First-principles data

Calculations on a sheet of In2Ga2SSe3 (-1.5% biaxial strain in its plane) with HSE06@PBE (remark: doubtful) yield an ionization potential of 6.47 eV.
Calculations on SnZn3S4 in P4/mmm with WC yield a calculated electronic band gap of 0.00 eV.
Calculations on ScCdInO4 in R3m (at 3 GPa) with SCAN yield a calculated electronic band gap of 1.59 eV.
With r²SCAN, we obtain for Cr2In in I4/mmm (+5.4% shear strain between [100] and [001]) a density of states within about 0.2 eV of the Fermi energy of 0.804 states/eV per atom, an average band velocity magnitude at E_F of 3.191 10⁵ m/s, an energy relative to the unstrained structure of 12.75 meV atom⁻¹ and a shearing stress of 5.207 GPa.
Calculations on HfNiGeSi in Pm (+2.4% biaxial strain in the (001) plane, other dimensions held) with PBEsol yield a density of states within about 0.2 eV of the Fermi energy of 0.547 states/eV per atom and an average in-plane stress (tensile positive) of 6.199 GPa.
With PBE, we obtain for LiBiTi2O6 in P4/mmm a calculated electronic band gap of 2.02 eV.
With LDA, we obtain for NbTa3Si4 in Pmm2 (on the lattice of ZrTa3Si4) a mean NN distance of 2.651 Å and an average distance from the Nb site to its 10 nearest neighbors of 2.771 Å.
With r²SCAN, we obtain for a 2D slab of WVS2Te2 (+1.5% biaxial strain in its plane) a magnetic moment per atom of 0.09 μB/atom.